DFT results

Calculations on MoTe2 in P21/m (-2.4% biaxial strain in the (001) plane, other dimensions held) with PBE+D3(BJ) yield a mean distance to the nearest neighbour of 2.714 Å, a shortest distance from Te to its first shell of neighbours of 2.691 Å and a longest distance from Te to its first shell of neighbours of 2.764 Å.

With GGA-PBE, we obtain for Ag3Al7Co4 in No. 156 (using the Co4Cu3Al7 cell parameters) a mean distance to the nearest neighbour of 2.461 Å and a mean distance from the Ag site to its 12 nearest neighbours of 2.743 Å.

Calculations on Mg3Bi2 in P-3m1 (on the lattice of Mg3Sb2) with r²SCAN yield a mean distance to the nearest neighbour of 2.899 Å and a mean distance from the Bi site to its 7 nearest neighbours of 2.966 Å.

With r²SCAN, we obtain for a 2D sheet of ordered Sn0.5Si0.5S0.5Se1.5 (biaxial in-plane strain ε = -1.2%) a mean distance to the nearest neighbour of 2.468 Å, a height between the outermost atoms of 3.110 Å, a shortest distance from Sn to its first shell of neighbours of 2.562 Å and a longest distance from Sn to its first shell of neighbours of 2.657 Å.

With GGA-PBEsol, we obtain for ordered Sn0.5Ge0.5N in No. 46 (+1.2% [001]/[100] shear strain) a mean distance to the nearest neighbour of 1.954 Å, a shortest distance from N to its first shell of neighbours of 1.831 Å and a longest distance from N to its first shell of neighbours of 1.903 Å.

Calculations on SnPbSi in P3m1 (on the lattice of SnGeSi) with GGA-PBEsol yield a mean distance to the nearest neighbour of 2.703 Å and a mean distance from the Pb site to its 4 nearest neighbours of 2.836 Å.

With PBE+D3(BJ), we obtain for BiSbSe2Te in No. 160 (+2.4% biaxial strain in (0001), no Poisson relaxation) a mean distance to the nearest neighbour of 2.936 Å, a shortest distance from Sb to its first shell of neighbours of 2.853 Å and a longest distance from Sb to its first shell of neighbours of 3.174 Å.

With GGA-PBEsol, we obtain for nitratine (sodium nitrate) (+1.5% [0001]/[11-20] shear strain) a mean distance to the nearest neighbour of 1.484 Å, a shortest distance from Na to its first shell of neighbours of 2.387 Å and a longest distance from Na to its first shell of neighbours of 2.418 Å.